rhombohedral KCrSe2 (space group R-3m) / r2SCAN / rms displacement along one axis at 298 K (K): 0.124 Å / rms displacement along one axis at 298 K (Cr): 0.083 Å / rms displacement along one axis at 298 K (Se): 0.088 Å
SrHfTe3 (space group C2/m) / r2SCAN+rVV10 / rms displacement at 298 K (Te, a): 0.115 Å / rms displacement at 298 K (Te, b): 0.109 Å / rms displacement at 298 K (Te, c): 0.120 Å
ScWN3 (space group P21/m), at 600 K / r2SCAN / lattice thermal conductivity (a): 6.4 W/(m K) / lattice thermal conductivity (b): 9.8 W/(m K) / lattice thermal conductivity (c): 6.1 W/(m K)
orthorhombic Ca2MnO3 (space group Immm) / r2SCAN+U / rms displacement along one axis at 0 K (Ca): 0.044 Å / rms displacement along one axis at 0 K (Mn): 0.047 Å / rms displacement along one axis at 0 K (O): 0.059 Å
tetragonal AgZn2GaO4 (space group I-42m) / r2SCAN / mean phonon frequency (Ag): 81 cm-1 / mean phonon frequency (Zn): 173 cm-1 / mean phonon frequency (Ga): 247 cm-1 / mean phonon frequency (O): 447 cm-1
Ba7Cr(BO3)6 (space group P-1), at 600 K / r2SCAN+U / cubic forces at classical thermal displacements percent of harmonic: 22 / four phonon percent of heat carrying phonons scattering: 16 / tunnelling percent of conductivity: 54
AuCd-type MoIr / r2SCAN / plasma energy: 7.0 eV / root mean square Fermi speed: 0.65 ×10⁶ m/s / coupling weighted logarithmic mean phonon energy: 20 meV / coupling weighted root mean square phonon energy: 21 meV / lambda times mean square phonon energy: 240 meV² / phonon energy below which half of lambda lies: 21 meV
monoclinic SrSnV2O8 (space group C2/c), negative charge carriers (e⁻) / HSE06 + spin-orbit coupling / Seebeck coefficient at 300 K (doping 1e+18 per cm³): -707 μV/K / Seebeck coefficient at 300 K (doping 1e+19 per cm³): -509 μV/K / Seebeck coefficient at 300 K (doping 1e+20 per cm³): -312 μV/K / Seebeck coefficient at 300 K (doping 1e+21 per cm³): -127 μV/K